LaCrAs2 (R-3m), (11-20) surface, 8.0 Å film by HSE → work function 3.70 eV
tetragonal Fe$_{5}$Pt$_{4}$Pd (P4/mmm), (1 0 1) face, 10.6 Å thick by HSE → net moment 1.87 μB per atom
hexagonal Y$_{3}$PdAl$_{5}$ (P$\bar{6}$2m), (10$\bar{1}$0) face, 6.0 Å thick by MACE-MPA-0 (machine-learned potential) → surface energy 1.28 J/m²
AgSeO3 (P-1), atomically thin sheet, 1L by LDA → electron affinity 6.28 eV